DFT results

## C6H5BKN3 in P-1, triclinic
r2SCAN+rVV10 results
nitrogen 2p occupation number per atom: 3.6
occupied N 2p band center relative to the valence band maximum: -2.78 eV
hydrogen 1s occupation number per atom: 0.7
occupied H 1s band center relative to the valence band maximum: -4.89 eV

## Gd-Sn compound Gd3Sn7 in Cmmm, orthorhombic
r²SCAN results
gadolinium 5d occupation number per atom: 2.4
centre of gravity of the occupied Gd 5d states with respect to the Fermi energy: -2.37 eV
gadolinium 4f occupation number per atom: 7.0
centre of gravity of the occupied Gd 4f states with respect to the Fermi energy: -5.58 eV
tin 5s occupation number per atom: 1.4
centre of gravity of the occupied Sn 5s states with respect to the Fermi energy: -7.18 eV

## C15H9F5N2O3 in P-1, triclinic
r2SCAN+rVV10 results
carbon 2p occupation number per atom: 2.5
occupied C 2p band center relative to the valence band maximum: -4.95 eV
hydrogen 1s occupation number per atom: 0.6
occupied H 1s band center relative to the valence band maximum: -4.92 eV
oxygen 2p occupation number per atom: 4.5
occupied O 2p band center relative to the valence band maximum: -3.15 eV

## neodymium rhodium germanide (Nd3Rh4Ge13) in Pm-3n, cubic
r²SCAN results
neodymium 5d occupation number per atom: 2.3
centre of gravity of the occupied Nd 5d states with respect to the Fermi energy: -3.40 eV
rhodium 4d occupation number per atom: 8.3
centre of gravity of the occupied Rh 4d states with respect to the Fermi energy: -3.38 eV
germanium 4s occupation number per atom: 1.5
centre of gravity of the occupied Ge 4s states with respect to the Fermi energy: -8.47 eV

## yttrium iron nickel germanide (Y2FeNi3Ge4) in P-4m2, tetragonal
r²SCAN results
germanium 4s occupation number per atom: 1.4
centre of gravity of the occupied Ge 4s states with respect to the Fermi energy: -9.22 eV
germanium 4p occupation number per atom: 3.1
centre of gravity of the occupied Ge 4p states with respect to the Fermi energy: -3.51 eV

## Pd3CuAg in P-1
r²SCAN results
palladium 4d occupation number per atom: 9.4
centre of gravity of the occupied Pd 4d states with respect to the Fermi energy: -2.26 eV
copper 3d occupation number per atom: 9.8
centre of gravity of the occupied Cu 3d states with respect to the Fermi energy: -1.90 eV
silver 4d occupation number per atom: 9.8
centre of gravity of the occupied Ag 4d states with respect to the Fermi energy: -4.28 eV

## AsHNa2Zn in P21/m, monoclinic
r²SCAN results
hydrogen 1s occupation number per atom: 1.6
occupied H 1s band center relative to the valence band maximum: -3.99 eV

## Ce3NbO7 in Cmcm
r2SCAN+U results
oxygen 2p occupation number per atom: 4.8
occupied O 2p band center relative to the valence band maximum: -4.64 eV

## zinc manganese iridium oxide (ZnMnIrO6) in P-31c, trigonal
r2SCAN+U results
zinc 3d occupation number per atom: 9.9
occupied Zn 3d band center relative to the valence band maximum: -4.82 eV
manganese 3d occupation number per atom: 4.8
occupied Mn 3d band center relative to the valence band maximum: -4.28 eV
iridium 5d occupation number per atom: 6.1
occupied Ir 5d band center relative to the valence band maximum: -4.89 eV

## C16H23N3O5 in P1, triclinic
r2SCAN+rVV10 results
nitrogen 2p occupation number per atom: 3.6
occupied N 2p band center relative to the valence band maximum: -5.41 eV

## CeAgTeS in R-3m
r2SCAN+rVV10 results
silver 4d occupation number per atom: 9.9
occupied Ag 4d band center relative to the valence band maximum: -4.69 eV
cerium 5d occupation number per atom: 1.8
cerium 4f occupation number per atom: 1.2
occupied Ce 4f band center relative to the valence band maximum: -0.52 eV
tellurium 5s occupation number per atom: 1.7

## C2H4N4 in Cc, monoclinic
r2SCAN+rVV10 results
carbon 2p occupation number per atom: 2.8
occupied C 2p band center relative to the valence band maximum: -3.66 eV
hydrogen 1s occupation number per atom: 0.6
occupied H 1s band center relative to the valence band maximum: -4.24 eV
nitrogen 2p occupation number per atom: 3.3
occupied N 2p band center relative to the valence band maximum: -3.37 eV

## potassium sodium sulfide (KNaS2) in P-62m, hexagonal
r2SCAN+rVV10 results
potassium 3p occupation number per atom: 6.0
occupied K 3p band center relative to the valence band maximum: -13.24 eV
sulfur 3p occupation number per atom: 4.8
occupied S 3p band center relative to the valence band maximum: -2.33 eV

## Sc2FeRh5B2 in P4/mbm
r²SCAN results
boron 2p occupation number per atom: 2.5
centre of gravity of the occupied B 2p states with respect to the Fermi energy: -4.55 eV

## Mg5InGa in C2/c
r²SCAN results
gallium 4p occupation number per atom: 3.5
centre of gravity of the occupied Ga 4p states with respect to the Fermi energy: -2.51 eV

## Zr-Nb-Ir compound ZrNb3Ir6 in P21/m, monoclinic
r²SCAN results
zirconium 4d occupation number per atom: 3.0
centre of gravity of the occupied Zr 4d states with respect to the Fermi energy: -3.21 eV
niobium 4d occupation number per atom: 4.1
centre of gravity of the occupied Nb 4d states with respect to the Fermi energy: -2.95 eV
iridium 5d occupation number per atom: 7.9
centre of gravity of the occupied Ir 5d states with respect to the Fermi energy: -3.29 eV

## Ca-Sc-Ag-In compound CaScAgIn in F-43m, cubic
r²SCAN results
indium 5p occupation number per atom: 3.2
centre of gravity of the occupied In 5p states with respect to the Fermi energy: -1.59 eV

## Cl3H3LuN in P-1, triclinic
r2SCAN+rVV10 results
lutetium 5d occupation number per atom: 1.3
occupied Lu 5d band center relative to the valence band maximum: -1.84 eV
lutetium 4f occupation number per atom: 14
occupied Lu 4f band center relative to the valence band maximum: -2.49 eV
nitrogen 2p occupation number per atom: 4.3
occupied N 2p band center relative to the valence band maximum: -4.24 eV

## barium gold gallium germanide (Ba2AuGa4Ge3) in P-4m2, tetragonal
r²SCAN results
barium 5p occupation number per atom: 5.9
centre of gravity of the occupied Ba 5p states with respect to the Fermi energy: -13.92 eV
gold 5d occupation number per atom: 9.6
centre of gravity of the occupied Au 5d states with respect to the Fermi energy: -4.82 eV
gallium 4s occupation number per atom: 1.3
centre of gravity of the occupied Ga 4s states with respect to the Fermi energy: -6.33 eV

## hafnium gold carbide (Hf3AuC) in Pm-3m, cubic
r²SCAN results
hafnium 5d occupation number per atom: 3.0
centre of gravity of the occupied Hf 5d states with respect to the Fermi energy: -2.72 eV
gold 5d occupation number per atom: 9.4
centre of gravity of the occupied Au 5d states with respect to the Fermi energy: -4.97 eV
carbon 2p occupation number per atom: 3.4
centre of gravity of the occupied C 2p states with respect to the Fermi energy: -3.92 eV

## K2Co3(SO4)3(OH)2·2H2O in Cmc21
r2SCAN+U results
potassium 3p occupation number per atom: 6.0
occupied K 3p band center relative to the valence band maximum: -12.06 eV
cobalt 3d occupation number per atom: 7.2
occupied Co 3d band center relative to the valence band maximum: -2.29 eV
hydrogen 1s occupation number per atom: 0.3
occupied H 1s band center relative to the valence band maximum: -7.45 eV

## B2CdHfO6 in R-3, rhombohedral
r²SCAN results
oxygen 2p occupation number per atom: 5.0
occupied O 2p band center relative to the valence band maximum: -2.90 eV

## La2ScAlO in P4/mmm
r²SCAN results
aluminum 3p occupation number per atom: 2.1
centre of gravity of the occupied Al 3p states with respect to the Fermi energy: -1.32 eV
oxygen 2p occupation number per atom: 4.8
centre of gravity of the occupied O 2p states with respect to the Fermi energy: -5.69 eV

## strontium iridium nitride (Sr2IrN2) in I4/mmm, tetragonal
r²SCAN results
iridium 5d occupation number per atom: 7.4
centre of gravity of the occupied Ir 5d states with respect to the Fermi energy: -3.45 eV
nitrogen 2p occupation number per atom: 4.4
centre of gravity of the occupied N 2p states with respect to the Fermi energy: -3.71 eV

## yttrium platinum germanide (Y3Pt4Ge4) in Immm, orthorhombic
r²SCAN results
germanium 4p occupation number per atom: 3.0
centre of gravity of the occupied Ge 4p states with respect to the Fermi energy: -3.63 eV

## C24H32N2O4 in P-1
r2SCAN+rVV10 results
carbon 2p occupation number per atom: 2.8
occupied C 2p band center relative to the valence band maximum: -5.22 eV
hydrogen 1s occupation number per atom: 0.7
occupied H 1s band center relative to the valence band maximum: -5.17 eV
oxygen 2p occupation number per atom: 4.6
occupied O 2p band center relative to the valence band maximum: -3.73 eV

## V-W-Mo compound V2WMo5 in I4/mmm, tetragonal
r²SCAN results
vanadium 3d occupation number per atom: 3.8
centre of gravity of the occupied V 3d states with respect to the Fermi energy: -1.80 eV
tungsten 5d occupation number per atom: 4.9
centre of gravity of the occupied W 5d states with respect to the Fermi energy: -2.88 eV
molybdenum 4d occupation number per atom: 5.2
centre of gravity of the occupied Mo 4d states with respect to the Fermi energy: -2.62 eV

## Ca-Co-Sn compound Ca3Co2Sn7 in Cmmm, orthorhombic
r²SCAN results
cobalt 3d occupation number per atom: 8.1
centre of gravity of the occupied Co 3d states with respect to the Fermi energy: -1.66 eV
tin 5s occupation number per atom: 1.6
centre of gravity of the occupied Sn 5s states with respect to the Fermi energy: -7.41 eV
tin 5p occupation number per atom: 3.0
centre of gravity of the occupied Sn 5p states with respect to the Fermi energy: -2.85 eV

## Sr-Mg-Ga compound Sr2MgGa2 in C2/m, monoclinic
r²SCAN results
gallium 4s occupation number per atom: 1.5
centre of gravity of the occupied Ga 4s states with respect to the Fermi energy: -5.94 eV
gallium 4p occupation number per atom: 3.2
centre of gravity of the occupied Ga 4p states with respect to the Fermi energy: -1.44 eV

## Sr-Ca-Ir-Al compound SrCaIrAl in R3m, rhombohedral
r2SCAN+rVV10 results
iridium 5d occupation number per atom: 8.5
centre of gravity of the occupied Ir 5d states with respect to the Fermi energy: -2.55 eV
aluminum 3p occupation number per atom: 2.4
centre of gravity of the occupied Al 3p states with respect to the Fermi energy: -2.91 eV

## HfRu6Al5 in Immm
r²SCAN results
hafnium 5d occupation number per atom: 2.9
centre of gravity of the occupied Hf 5d states with respect to the Fermi energy: -2.83 eV
ruthenium 4d occupation number per atom: 7.5
centre of gravity of the occupied Ru 4d states with respect to the Fermi energy: -2.09 eV
aluminum 3p occupation number per atom: 2.0
centre of gravity of the occupied Al 3p states with respect to the Fermi energy: -3.45 eV

## AlO4RbSi in Pna21, orthorhombic
r²SCAN results
oxygen 2p occupation number per atom: 5.2
occupied O 2p band center relative to the valence band maximum: -2.26 eV